Calculated properties

amorphous Al2O3 between TaN(001) electrodes with 4.8 more O per nm², C on O's site (2.1 Å into the amorphous Al2O3 from the electrode's outer plane; nearest its centre are C at 0.0 Å, Ta at 1.8 Å and Al at 1.9 Å) in a stack by PBEsol on r2SCAN geometries (remark: atoms' shifts narrowly missed their lab check; one small model of the interface; the stack has a lower, rebuilt form) -> defect-induced initial-state Ta 4f CLS of a single atom at 1.8 Å from the centre of the defect -1.64 eV, defect-induced initial-state Al 2p CLS of a single atom at 1.9 Å from the centre of the defect -0.71 eV, defect-induced initial-state Al 2p CLS of a single atom at 2.1 Å from the centre of the defect -0.13 eV, defect-induced initial-state O 1s CLS of a single atom at 2.7 Å from the centre of the defect -0.33 eV, defect-induced initial-state O 1s CLS of a single atom at 2.8 Å from the centre of the defect -0.13 eV, defect-induced initial-state O 1s binding-energy shift for one atom 2.9 Å from the defect center (lower-valued of 2 site types at that distance) -0.01 eV
HfZrO4 (Pc), Ta on Hf's site next to Y on Zr's site, polar orthorhombic phase, Hf and Zr in alternate (001) planes, charge +1, spin 1/2, about C1 symmetry, nucleus: Hf with 7 O at 2.09 to 2.26 Å, 2.11 Å from the atom with the most spin by HSE06 (remark: a lower, rearranged state exists) -> spin-up minus spin-down electron count in the atom's Voronoi cell -0.011 electrons, s contribution to the site's PAW-sphere spin magnetisation -0.001 electrons, PAW-sphere p spin population of the atom -0.001 electrons, d contribution to the site's PAW-sphere spin magnetisation -0.011 electrons
isolated Os adatom on Pd(111) by r2SCAN+rVV10 (remark: this method missed its lab check on barriers; functionals disagree on its spin; the slab's magnetism may be an artefact) -> adatom migration barrier for hopping in the most favorable direction 0.130 eV
SiCl on Si-terminated Mo3Si(110) with 11.8 O atoms per nm² preadsorbed, 1.35 nm² cell by RPBE//rev-vdW-DF2 (remark: the same calculation in rev-vdW-DF2 missed its lab check on clean surfaces; the surface itself rearranges; the layer rearranges into a higher form than its reference, and a lower one may exist; an adsorbed state may be short-lived; the layer has a lower arrangement that the search missed) -> reaction energy to form it from the gases SiH4, HCl and H2 -0.09 eV